First-principles data

compound & case & functional & remark & ΔG$_{RC}$ relative to isolated reactants (T = 25 °C) [kJ/mol] & first transition-state Gibbs energy referenced to infinitely separated reactants (silicon–fluorine bond formation and 2 hydrogen transfers, 25 °C) [kJ/mol] & ΔG(INT1, adduct) at 25 °C relative to separated reactants [kJ/mol] & Gibbs energy change from the separated reactants to transition state 2 (Si–Si bond scission) at 25 °C [kJ/mol] & relative Gibbs energy ΔG of INT2 (bond cleaved, incoming group bound to the central atom, 25 °C, separated reactants as zero) [kJ/mol] & Gibbs energy ΔG of the post-reactive complex relative to the reactants at infinite separation (25 °C) [kJ/mol] \\
\hline
aqueous cleavage of the Si-Si bond of SiH(OSiH3)2-SiH3 (a cluster model of silicon's native oxide) by HF & 3 further explicit waters, etchant at 1 mol/L, associative path & LC-ωPBE-D3(BJ)/SMD//B3LYP-D4 & this method missed its lab check & 36.6 & 50.3 & 49.2 & 100.6 & 81.2 & -92.2 \\